Computed values

According to optB88-vdW//rev-vdW-DF2, an adlayer of Cp on Mo(321) (1.67 nm² cell) (remark: not checked against measurements; a forced packing, past saturation) has an average formation energy per adsorbate with respect to CH4 and H2 gases, 4.8 adsorbates/nm² of 4.62 eV and an average formation energy per adsorbate with respect to CH4 and H2 gases, 5.4 adsorbates/nm² of 5.06 eV.

At the r2SCAN with HSE06 band edges level, an arsenic interstitial (As(i)) in zeta-niobium pentoxide (growth conditions chosen to minimise the dopant's formation energy, As chemical potential 0 eV referenced to the element) (remark: a lower state may be missing; an unsure finite-size correction; not checked against measurements) shows a formation energy at the VBM for charge state +5 of -11.91 eV and a formation energy (EF = Eg/2) of -1.76 eV.